Calculated properties

compound & system & functional & remark & log10[k(400 °C)/s⁻¹] for the adsorbed precursor state reacting \\
\hline
amorphous TiO$_{2}$ surface with an OH density of 4.1 nm⁻² & reaction O-[C5H13O2Si]* + MoCl5 → O-MoCl4* + [C5H13O2Si]Cl at a full inhibitor layer of trimethoxy(propyl)silane (bound by Si(nPr)(OMe)3 + H* → SiC5H13O2* + CH4O; 2.0 per nm²), 1.46 nm² supercell, gas pressure 10 Pa & transition-state theory on optB88-vdW//r2SCAN+rVV10 & not checked against measurements; an unconfirmed saddle; one patch of a glass that a learned potential made; with estimated vibrations & -0.2 \\